Simulation summary

LDA run on K3Cl2Br (P3m1, No. 156) (remark: doubtful: it includes the strain energy of another functional's geometry) finished: energy relative to the P-6m2 ordering with 38% unlike pairs = -2.012 meV per atom
PET-MAD-S 1.6+D3(BJ) (machine-learned potential) run on Ca3SSe2 (P-6m2), P-6m2 order with 25% unlike pairs finished: energy relative to the P-6m2 ordering with 38% unlike pairs = -8.775 meV per atom
PBE+D3(BJ) run on K3ClBr2 (P3m1, No. 156), P3m1 order with 31% unlike pairs (remark: doubtful: it includes the strain energy of another functional's geometry) finished: energy relative to the P-6m2 ordering with 38% unlike pairs = 0.727 meV per atom
PBE run on Ba3SeTe2 (P3m1, No. 156), P3m1 order with 12% unlike pairs (remark: doubtful: it includes the strain energy of another functional's geometry) finished: energy relative to the P-6m2 ordering with 38% unlike pairs = -6.268 meV per atom